First-principles data

Task: estimate the LDA result for Ca2MgNBi (P4/mmm) (remark: doubtful: the cell and its end members may not have kept one structure).
Answer: mixing enthalpy with respect to Pm-3m Ca3NBi and Pm-3m Mg3NBi -8.836 meV/atom

Task: estimate the PET-OMAD-S (machine-learned potential) result for CaMg2NBi (P4/mmm) (remark: doubtful: the cell and its end members may not have kept one structure).
Answer: mixing enthalpy with respect to Pm-3m Ca3NBi and Pm-3m Mg3NBi 10.79 meV/atom